DFT results

transition-state theory on rev-vdW-DF2//r2SCAN+rVV10 run on amorphous HfO2 with 6.7 OH per nm², reaction Mo(PhEt)2 → Mo(PhEt)* + PhEt (Mo(PhEt)2 = bis(ethylbenzene)molybdenum), 1.19 nm² cell, gas at 10 Pa (remark: not checked against measurements; one patch of a glass that a learned potential made; with estimated vibrations) finished: E_a for desorption of the gaseous product (Arrhenius, 250 °C) = 0.47 eV, common logarithm of k_des in s⁻¹ for the volatile product at 250 °C = 10.5
r2SCAN+rVV10 run on TiN(111), with a full layer of O in the places of the next N, and H on one O in three, carrying the product of O-H* + Ru(dmbd)(CO)3 → O-Ru(CO)3(dmbd·H)*, reaction Ru(CO)3(dmbd·H)* + H2 → Ru(CO)2(dmbd·H)(H2)* + CO, 0.93 nm² cell (remark: not checked against measurements; includes a rearrangement of the surface) finished: reaction barrier from the adsorbed state = 0.74 eV
rev-vdW-DF2//r2SCAN+rVV10 run on model SiOCH: methylated a-SiO2, 2.8 Si-CH3 nm⁻², 1.4 OH nm⁻², reaction O-[C3H9Si]* + SiH(NMe2)3 → O-SiH(NMe2)2* + [C3H9Si]NMe2 (SiH(NMe2)3 = tris(dimethylamino)silane) at a full inhibitor layer of (dimethylamino)trimethylsilane (bound by SiMe3(NMe2) + H* → SiC3H9* + C2H7N; 0.7 per nm²), 1.45 nm² of surface per supercell (remark: not checked against measurements; from a constrained structure, not a true saddle; one patch of a glass that a learned potential made; the slab may have a lower form) finished: ΔE‡ relative to the separated reactants = 1.23 eV, reaction barrier from the adsorbed state = 1.93 eV
r2SCAN+rVV10 run on bare Ru(0001), reaction [C4H9S]* + CoCp2 → C5H5* + [C4H9S]Co(C5H5) (CoCp2 = bis(cyclopentadienyl)cobalt) at a full inhibitor layer of butanethiol (bound by BuSH → C4H9S* + ½ H2; 5.7 per nm²), less one molecule per cell,, 1.57 nm² cell (remark: not checked against measurements; from a constrained structure, not a true saddle; the true top may be higher) finished: ΔE‡ relative to the separated reactants = 1.39 eV, reaction barrier from the adsorbed state = 1.93 eV
r2SCAN+rVV10 run on (110) face of tungsten with a half monolayer of atomic oxygen adsorbed in threefold hollow positions (2×1 periodicity), reaction Ru(EtCp)2 → C14H17Ru* + H* (by C-H scission, on the surface's metal atoms; Ru(EtCp)2 = bis(ethylcyclopentadienyl)ruthenium) at a full inhibitor layer of aniline (bound by aniline → C6H6N* + ½ H2; 3.5 per nm²), 1.70 nm² of surface per supercell (remark: an unconfirmed saddle; the inhibitors move aside, over an unknown barrier) finished: Bader charge of the reacting W atom at the transition state = 0.91 e, Bader charge of the reacting C atom at the transition state = -0.35 e, Bader charge of the reacting H atom at the transition state = -0.20 e
r2SCAN+rVV10 run on non-crystalline RuO2 skin on Ru(0001) carrying 3.8 OH groups per nm² (native oxide of ruthenium, modelled), tetrakis(dimethylamido)hafnium adsorbed on a full inhibitor layer of pyridine (bound by pyridine → pyridine*; 1.9 per nm²), 1.57 nm² of surface per supercell (remark: not checked against measurements; one patch of a glass that a learned potential made; the reference layer relaxed to a lower form) finished: molecular adsorption energy (negative if bound) = -1.63 eV
transition-state theory on rev-vdW-DF2//r2SCAN+rVV10 run on H-terminated Si(110) (one H per top-layer Si atom), Mo(CO)6 adsorbed, 10 Pa gas pressure, 1.25 nm² cell (remark: not checked against measurements) finished: lg θ_eq for molecular adsorption at 250 °C, with no reactions considered = -10.4
transition-state theory on r2SCAN+rVV10 run on β-Si3N4(0001) with 6.0 OH and 6.0 NH per nm², carrying the product of O-H* + Ru(EtCp)(dmpd) → O-Ru(EtCp)* + Hdmpd, reaction Ru(EtCp)* + H2 → RuH* + EtCpH, 1.50 nm² cell, gas at 10 Pa (remark: not checked against measurements; a lower path may exist; includes a rearrangement of the surface; the reference surface relaxed to a lower form; the slab has a lower form; with estimated vibrations) finished: log10 of the frequency factor for reaction of the adsorbed molecule in s⁻¹ at 250 °C = 12.7, log10 of the rate constant from the adsorbed state in s⁻¹ at 250 °C = -1.5
transition-state theory on optB88-vdW//r2SCAN+rVV10 run on bare Cu(111) surface, reaction [C5H9O2]* + Ru(tmm)(CO)3 → [C5H9O2]Ru(tmm)(CO)2* + CO (Ru(tmm)(CO)3 = tricarbonyl(trimethylenemethane)ruthenium) at a full inhibitor layer of pivalic acid (bound by tBuCOOH → C5H9O2* + ½ H2; 3.4 per nm²), 10 Pa gas pressure, 1.48 nm² cell (remark: not checked against measurements; a higher saddle may lie on the way; an unconfirmed saddle; with estimated vibrations) finished: log10 of the rate constant from the adsorbed state in s⁻¹ at 250 °C = -14.3
transition-state theory on optB88-vdW//r2SCAN+rVV10 run on amorphous Al2O3 with 7.2 OH per nm², reaction O-H* + MoO2Cl2 → O-MoO2Cl* + HCl at a full inhibitor layer of butylsilane (bound by SiH3(nBu) + H* → SiC4H11* + H2; 2.7 per nm²), 1.11 nm² cell, gas at 10 Pa (remark: not checked against measurements; one patch of a glass that a learned potential made; the slab has a lower form; with estimated vibrations) finished: Arrhenius E_a of the reaction from the adsorbed state at 400 °C = 0.39 eV, log10 of the rate constant from the adsorbed state in s⁻¹ at 400 °C = 10.3, lg(k_rev/s⁻¹), T = 400 °C = 10.3, E_a for desorption of the gaseous product (Arrhenius, 400 °C) = 0.43 eV, common logarithm of k_des in s⁻¹ for the volatile product at 400 °C = 12.7, decadic logarithm of the reaction probability per incident molecule at 400 °C = -1.7
rev-vdW-DF2//r2SCAN+rVV10 run on bare cubic TaN(100), distorted, reaction hexyne → C6H10* (in which its C bonds to the surface's N; hexyne = 3-hexyne), 1.54 nm² cell (remark: not checked against measurements; a structure isn't fully relaxed; its electronic state is in doubt; the ideal slab's distortion is peculiar to this cell) finished: annealed-surface reaction energy, separated reactants to adsorbed products = -1.77 eV